Simulation summary

a collision-limit estimate on CCSD(T)//PBE0-D3(BJ) predicts that the gas-phase reaction MoCl4(NCMe)2 → MoCl4(NCMe) + MeCN (NCMe: acetonitrile) (remark: not checked against measurements) has an upper bound on log10(k∞/s⁻¹) at 200 °C of 12.2. a collision-limit estimate on ωB97M-V//PBE0-D3(BJ) gives the gas-phase reaction SiMe3(NHSiMe3) → SiMe3 + NHSiMe3 (remark: not checked against measurements) an upper bound on log10(k∞/s⁻¹) at 200 °C of -33.7, an upper bound on log10(k∞/s⁻¹) at 300 °C of -24.3 and an upper bound on log10(k∞/s⁻¹) at 400 °C of -17.7.